{"compound": "amorphous In-Zn oxide (In:Zn = 1:5)", "system": "O atom (bonded to 4 Zn; 2.84 Å from the defect) at an O vacancy holding one H (charge -1; as H on metal; the missing O was bonded to 4 Zn; nearest metals Zn at 1.7 Å, Zn at 1.8 Å, Zn at 1.9 Å, Zn at 2.1 Å and Zn at 3.2 Å)", "method": "HSE06 on r2SCAN geometries", "remark": "such values missed their lab check; a learned potential made the glass; it may ionize in a larger cell; metals trap two of the electrons, and in HSE06 such forms are almost never as stable as charge +1", "¹⁷O quadrupole coupling constant (C_Q) [MHz]": -3.24}
{"compound": "a-Ga-Zn-O (cation ratio Ga:Zn = 1:5)", "system": "O atom (bonded to 2 Ga and 1 Zn; 3.88 Å from the defect) at interstitial H (charge +1; as a hydroxyl; nearest metals Zn at 2.5 Å, Zn at 2.6 Å, Zn at 2.6 Å, Zn at 2.7 Å and Zn at 2.7 Å)", "method": "HSE06 on r2SCAN geometries", "remark": "such values missed their lab check; a learned potential made the glass; includes a lasting rearrangement of the glass", "¹⁷O quadrupole coupling constant (C_Q) [MHz]": 6.22}
{"compound": "amorphous oxide with a metal composition of In:Ga:Zn = 2:3:1", "system": "O atom (bonded to 2 Ga and 1 Zn; 3.73 Å from the defect) at interstitial H (charge +1; as a hydroxyl; nearest metals Ga at 2.4 Å, In at 2.5 Å, Ga at 2.5 Å, Ga at 2.8 Å and Ga at 3.0 Å)", "method": "LAK on r2SCAN geometries", "remark": "such values missed their lab check; a learned potential made the glass; includes a lasting rearrangement of the glass", "¹⁷O quadrupole coupling constant (C_Q) [MHz]": 5.49}
{"compound": "amorphous oxide with a metal composition of In:Ga:Zn = 3:2:1", "system": "O atom (bonded to 1 In and 2 Ga; 2.65 Å from the defect) at an O vacancy holding one H (charge -1; as H on metal; the missing O was bonded to 1 In and 2 Ga; nearest metals Ga at 1.8 Å, In at 2.4 Å, Ga at 2.8 Å, In at 3.4 Å and Ga at 3.5 Å)", "method": "HSE06 on r2SCAN geometries", "remark": "such values missed their lab check; a learned potential made the glass; it may ionize in a larger cell; metals trap two of the electrons, and in HSE06 such forms are almost never as stable as charge +1", "¹⁷O quadrupole coupling constant (C_Q) [MHz]": 5.69}
{"compound": "a-In-Ga-O (cation ratio In:Ga = 1:5)", "system": "O atom (bonded to 3 Ga; 3.44 Å from the defect) at an O vacancy holding one H (charge -1; as H on metal; the missing O was bonded to 1 In and 2 Ga; nearest metals Ga at 1.6 Å, Ga at 2.0 Å, In at 2.2 Å, Ga at 3.3 Å and Ga at 3.3 Å)", "method": "HSE06 on r2SCAN geometries", "remark": "such values missed their lab check; a learned potential made the glass; metals trap two of the electrons, and in HSE06 such forms are almost never as stable as charge +1", "¹⁷O quadrupole coupling constant (C_Q) [MHz]": 6.31}
{"compound": "a-Ga-Zn-O (cation ratio Ga:Zn = 2:1)", "system": "O atom (bonded to 2 Ga at 1.83 to 1.84 Å), defect-free, melt-quenched sample 7", "method": "LAK on r2SCAN geometries", "remark": "such values missed their lab check; a learned potential made the glass", "¹⁷O quadrupole coupling constant (C_Q) [MHz]": -5.55}
{"compound": "a-In-Zn-O (cation ratio In:Zn = 5:1)", "system": "O atom (bonded to 3 In; 3.37 Å from the defect) at an O vacancy (charge 0; the missing O was bonded to 3 In; nearest metals In at 1.5 Å, In at 1.9 Å, In at 2.7 Å, In at 2.8 Å and Zn at 2.9 Å)", "method": "HSE06 on r2SCAN geometries", "remark": "such values missed their lab check; a learned potential made the glass", "¹⁷O quadrupole coupling constant (C_Q) [MHz]": 5.21}
{"compound": "amorphous oxide with a metal composition of In:Ga:Zn = 1:3:2", "system": "O atom (neighbours Ga at 1.93 Å (which has 3 O), Ga at 1.97 Å (4 O), Zn at 2.10 Å (5 O), In at 2.27 Å (5 O); 2.87 Å from the defect) at an O vacancy (charge 0; the missing O was bonded to 2 Ga and 1 Zn; nearest metals Ga at 1.5 Å, Ga at 1.5 Å, Zn at 2.0 Å, Ga at 2.9 Å and Zn at 3.5 Å)", "method": "LAK on r2SCAN geometries", "remark": "such values missed their lab check; a learned potential made the glass", "¹⁷O quadrupole coupling constant (C_Q) [MHz]": 2.37, "asymmetry parameter η of the electric field gradient tensor": 0.14}
{"compound": "a-Ga-Zn-O (cation ratio Ga:Zn = 1:2)", "system": "O atom (bonded to 4 Zn; 3.87 Å from the defect) at an O vacancy with one H 2.1 Å away (charge +1; as H on metal; the missing O was bonded to 3 Ga; the metals nearest to the vacant site are Ga at 1.9 Å, Ga at 2.2 Å, Ga at 2.4 Å, Zn at 2.6 Å and Zn at 2.7 Å)", "method": "LAK on r2SCAN geometries", "remark": "such values missed their lab check; a learned potential made the glass", "¹⁷O quadrupole coupling constant (C_Q) [MHz]": 1.10}
{"compound": "amorphous In-Ga-Zn oxide (In:Ga:Zn = 1:1:4)", "system": "O atom (bonded to 1 In and 2 Zn; to 1 In and 3 Zn without the defect; 2.88 Å from the defect) at an O vacancy holding one H (charge -1; as H on metal; the missing O was bonded to 1 In and 3 Zn; nearest metals Zn at 1.7 Å, Zn at 1.9 Å, Zn at 2.0 Å, In at 2.4 Å and Zn at 3.6 Å)", "method": "HSE06 on r2SCAN geometries", "remark": "such values missed their lab check; a learned potential made the glass; it may ionize in a larger cell; metals trap two of the electrons, and in HSE06 such forms are almost never as stable as charge +1; includes a lasting rearrangement of the glass; the sign means little, as η is near 1", "¹⁷O quadrupole coupling constant (C_Q) [MHz]": 5.61}
{"compound": "low-density amorphous InGaZnO₄ (5.53 g/cm³)", "system": "O atom (bonded to 1 In, 2 Ga and 1 Zn; 2.90 Å from the defect) at interstitial H (charge +1; as a hydroxyl; nearest metals Ga at 2.3 Å, Zn at 2.4 Å, Zn at 2.5 Å, Zn at 2.5 Å and Ga at 2.9 Å)", "method": "r2SCAN", "remark": "such values missed their lab check; a learned potential made the glass", "¹⁷O quadrupole coupling constant (C_Q) [MHz]": -2.20, "asymmetry parameter η of the electric field gradient tensor": 0.50}
{"compound": "amorphous In₂O₃", "system": "O atom (bonded to 4 In; 3.38 Å from the defect) at interstitial H (charge -1; as a hydroxyl; nearest metals In at 2.5 Å, In at 2.6 Å, In at 2.8 Å, In at 2.8 Å and In at 3.0 Å)", "method": "LAK on r2SCAN geometries", "remark": "such values missed their lab check; a learned potential made the glass; it may ionize in a larger cell; metals trap two of the electrons, and in HSE06 such forms are almost never as stable as charge +1; includes a lasting rearrangement of the glass; the sign means little, as η is near 1", "¹⁷O quadrupole coupling constant (C_Q) [MHz]": 1.47}